Simulation summary

compound & system & method & remark & result \\
\hline
amorphous InGaZnO4 of low density (5.24 g/cm³) & In atom (with a share of the trapped electrons; neighbours O at 2.15, 2.18, 2.31 and 2.35 Å; nearest metal Zn at 2.64 Å; 2.8 Å from the defect) at interstitial H (charge -1; as a hydroxyl; nearest metals Ga at 2.5 Å, In at 2.8 Å, Zn at 3.1 Å, Ga at 3.2 Å and Zn at 5.4 Å) & r2SCAN meta-GGA & such values missed their lab check, which had only other elements; a learned potential made the glass; it may ionize in a larger cell; metals trap two of the electrons, and in HSE06 such forms are almost never as stable as charge +1; includes a lasting rearrangement of the glass & quadrupole coupling C_Q of ¹¹⁵In 278 MHz; field-gradient asymmetry η 0.71 \\
a regular Al-O bond near the interface of amorphous Al2O3 on bixbyite In2O3(001) & 0.4 Å into the amorphous Al2O3 from interface 1, total charge 0, reaction: Al-O + H2O → Al-OH + H-O & RPBE & one path at one site in one model; the bonds that change differ from those named; not checked against measurements & energy of the initial state relative to the neutral site alone and H2O in the gas 1.14 eV; energy of the transition state relative to the neutral site alone and H2O in the gas 2.34 eV; energy of the final state relative to the neutral site alone and H2O in the gas 1.24 eV \\
*CH3C(O)2CHC(C)O + *O → *CH3C(O)2CC(C)O + *OH on Mo(110) & - & harmonic transition-state theory on r2SCAN+rVV10//rev-vdW-DF2 & the same calculation in rev-vdW-DF2 missed its lab check on barriers & log10 of the forward rate constant in s⁻¹ (200 °C, per site at unit coverages) -7.6; log10 of the forward rate constant in s⁻¹ (300 °C, per site at unit coverages) -3.9; log10 of the forward rate constant in s⁻¹ (400 °C, per site at unit coverages) -1.4; log10 of the backward rate constant in s⁻¹ (300 °C, per site at unit coverages) 7.7 \\
In-Ga-Zn oxide (amorphous, 1:3:6 metal atomic ratio) & O atom (neighbours Ga at 1.85 Å (which has 4 O), Zn at 2.00 Å (4 O), Zn at 2.03 Å (3 O), In at 2.32 Å (5 O); 2.37 Å from the defect) at an O vacancy holding one H (charge -1; as H on metal; the missing O was bonded to 2 Ga and 2 Zn; nearest metals Ga at 1.8 Å, Ga at 2.2 Å, Zn at 2.4 Å, Zn at 2.6 Å and Zn at 2.9 Å) & HSE06 ΔSCF on r2SCAN geometries & not checked against measurements; a learned potential made the glass; metals trap two of the electrons, and in HSE06 such forms are almost never as stable as charge +1; without the cell's charged background, about 0.2 eV higher per unit of positive charge & core-level O 1s binding-energy shift (relative to its element's mean in the defect-free film) -0.09 eV \\
pseudomorphic W on clean Ti-terminated TiN(111) & - & r2SCAN+rVV10 & - & lower principal misfit strain (positive if stretched) (against its own bcc (110)) -5.5 %; higher principal misfit strain (positive if stretched) (against its own bcc (110)) 15.7 %; biaxial misfit strain (positive if stretched) (against fcc (111) at the same volume per atom) 6.0 % \\
dissociative attachment process e + Si2H6 → H + Si2H5⁻ in the gas phase & - & PBE0-D3(BJ)//ωB97X-D3(BJ) & not checked against measurements & thermochemical threshold energy at 0 K 1.84 eV \\
Si-terminated tetragonal MoSi2(112) with one Mo atom 5.0 Å below the surface replaced by Br & - & RPBE on rescaled rev-vdW-DF2 geometries & the same calculation in rev-vdW-DF2 missed its lab check on pure metals; metastable, as a structure with a displaced host atom lies lower & substitution energy (Br taken from gaseous HBr minus ½ H2, Mo returned to solid Mo) 7.78 eV \\
scission of surface-bound Al(CH2CHCH2)(C2H5)2 into surface-bound Al(CH2CHCH2)(C2H5) and C2H5 on the Al/Rh termination of RhAl(110) & - & optB88-vdW//rev-vdW-DF2 & this method puts whole depositions too far uphill; a bond is so stretched that an adsorbate may be little more than its pieces & reaction energy (each species adsorbed separately) -0.16 eV \\
substitutional Cl on the O site in amorphous In-Ga-O (In:Ga = 1:2) & on a threefold O site with Ga (1.94, 1.97 Å) and In (2.19 Å) neighbors in the defect-free host, Fermi energy at the conduction band edge, with respect to ½Cl2 and ½O2 & HISS & a learned potential made the glass; not checked against measurements; one site in one model; includes a lasting rearrangement of the glass & formation energy (charge -1) 2.42 eV \\
fluorinated alpha-Al2O3(0001), 10.2 F/nm² & reaction Al(Me2amd)* + 2 F* → Al vacancy + AlF2(Me2amd)(g) (Me2amd = N,N'-dimethylacetamidinate) at a top Al atom (originally bonded to 3 F and 3 O), reconstructed surface, 1.37 nm² cell & rev-vdW-DF2//r2SCAN+rVV10 & not checked against measurements; the starting site has a lower form; the surface has many rebuilt forms, and lower ones may exist & desorption energy of the etch product 4.73 eV \\
hydroxylated monoclinic HfO2(-111), with 2.3 terminal OH, 2.3 bridging OH and 2.3 H2O per nm² & reaction O-H* + SiMe3(NMe2) → O-SiMe3* + HNMe2 (first ligand exchange), simulation cell of area 1.31 nm² & rev-vdW-DF2//r2SCAN+rVV10 & r2SCAN+rVV10 missed its lab check on barriers; a higher saddle may lie on the way; a lower path may exist & activation barrier (from the adsorbed state) 0.53 eV; transition-state energy (relative to the separated reactants) -0.17 eV \\
molybdenum–rhenium neutral-atom pair in isolation & lowest electronic state located, positive if the negative end points away from Re & scalar-relativistic r2SCAN & - & dipole moment (1.4 Å apart) -0.83 D; dipole moment (1.5 Å apart) -0.58 D; dipole moment (1.6 Å apart) -0.73 D; dipole moment (1.8 Å apart) -1.01 D; dipole moment (2 Å apart) -0.72 D \\
neon–copper neutral-atom pair in isolation & lowest state found, E(AB) − E(A) − E(B) & scalar-relativistic LDA & not checked against measurements & interaction energy (0.15 Å apart) 9810.7 eV; interaction energy (0.2 Å apart) 5577.8 eV; interaction energy (0.25 Å apart) 3519.3 eV; interaction energy (0.3 Å apart) 2363.8 eV; interaction energy (0.35 Å apart) 1587.0 eV; interaction energy (0.4 Å apart) 1089.3 eV \\
cobalt–arsenic neutral-atom pair in isolation & lowest electronic state identified & scalar-relativistic r2SCAN & - & highest occupied orbital energy (0.6 Å apart) -4.57 eV; highest occupied orbital energy (0.7 Å apart) -5.09 eV; highest occupied orbital energy (0.8 Å apart) -5.52 eV; highest occupied orbital energy (0.9 Å apart) -4.76 eV; highest occupied orbital energy (1 Å apart) -4.87 eV; highest occupied orbital energy (1.1 Å apart) -4.46 eV \\
In-Ga-Zn oxide (amorphous, 3:1:2 metal atomic ratio) & Zn atom (neighbours O at 1.83, 1.90 and 1.92 Å; nearest metal Zn at 2.83 Å; 2.49 Å from the defect) at an O vacancy (charge +2; the missing O was bonded to 2 In and 2 Zn; nearest metals Zn at 1.9 Å, In at 2.2 Å, In at 2.3 Å, Zn at 2.5 Å and In at 3.6 Å) & r2SCAN meta-GGA & such values missed their lab check; a learned potential made the glass & quadrupole coupling C_Q of ⁶⁷Zn 51.3 MHz; field-gradient asymmetry η 0.48 \\
gaseous Ni(OH)(Me-amd) & name: (N,N'-dimethylacetamidinato)(hydroxo)nickel & PBE0-D3(BJ)//ωB97X-D3(BJ) & not checked against measurements & vertical ionization energy 7.60 eV \\
hafnon (HfSiO4) & substitutional Y impurity at the Hf site (YHf), dopant-favourable growth limit, (Δμ_Y, Δμ_Hf) = (-8.58, -9.45) eV with respect to the elements & r2SCAN with HSE06 band edges & not checked against measurements & formation energy with Fermi level at valence band top (charge +1) 2.56 eV; formation energy with Fermi level at valence band top (charge -1) 3.02 eV; formation energy with Fermi level in mid gap -0.60 eV \\
amorphous SiO2 with 4.1×10¹⁴ OH/cm² & MoO2Cl2 adsorbed on a full inhibitor layer of trimethoxy(phenyl)silane (bound by SiPh(OMe)3 + H* → SiC8H11O2* + CH4O; 2.1 per nm²), less one molecule per cell,, supercell area 1.45 nm², p_gas = 10 Pa & transition-state theory on HSE06-D3(BJ)//r2SCAN+rVV10 & not checked against measurements; one patch of a glass that a learned potential made; the reference layer relaxed to a lower form; the slab has a lower form; with estimated vibrations & log10 of the equilibrium fractional coverage by the intact molecule, ignoring reactions (400 °C) -5.4 \\
the gas-phase ligand exchange TiF4 + SiH2I2 → TiF3I + SiH2FI & - & transition-state theory with Eckart tunneling on PBE0-D3(BJ)//ωB97X-D3(BJ) & not checked against measurements & log10 of the rate constant in cm³ molecule⁻¹ s⁻¹ (100 °C, high-pressure limit) -24.0; log10 of the rate constant in cm³ molecule⁻¹ s⁻¹ (200 °C, high-pressure limit) -22.0; log10 of the rate constant in cm³ molecule⁻¹ s⁻¹ (300 °C, high-pressure limit) -20.6; log10 of the rate constant in cm³ molecule⁻¹ s⁻¹ (400 °C, high-pressure limit) -19.7 \\
asymmetric 46.4° grain boundary (12 -11 5)/(16 -3 -5) (Σ29) in CsCl-type RuAl & - & PBEsol + Landauer transport & the same calculation in r2SCAN missed its lab check on pure metals' clean boundaries & specific resistance 1.19 fΩ m²; mean electron reflection probability (incident from the (12 -11 5) grain) 62.3 %; mean electron reflection probability (incident from the (16 -3 -5) grain) 60.8 %; Landauer conductance per area 0.5165 ×10¹⁵ S/m² \\
the gas-phase dissociative electron attachment e⁻ + V(NEtMe) → V + NEtMe⁻ & - & B2GP-PLYP-D3(BJ)//ωB97X-D3(BJ) & not checked against measurements; a ground state's spin is unsure & thermochemical threshold energy at 0 K 2.20 eV \\
F/NiAl(110) with 26.0 F atoms nm⁻² adsorbed on the originally clean surface & reaction F(g) → F(surface), cell area 0.92 nm² & rev-vdW-DF2//r2SCAN+rVV10 & r2SCAN+rVV10 missed its lab check; a rebuilt layer, which a real surface needn't reach & mean reaction energy (from zero up to this coverage) -5.42 eV \\
*C2H4 + *O → *CH2CH + *OH on Ru(0001) & - & r2SCAN+rVV10//rev-vdW-DF2 & not checked against measurements & reaction energy (each species adsorbed separately) 0.46 eV \\
D022 Ga3Nb & relaxed using the r2SCAN functional & r2SCAN + Boltzmann transport with a constant mean free path & this method missed its lab check; the bands' parts of the mean Hall coefficient nearly cancel, so unequal scattering could change even its sign & apparent carrier density from the size of the mean Hall coefficient at 295 K 1.51 ×10²² cm⁻³; Hall mobility at 295 K per nm of mean free path 0.774 cm²/(V s) \\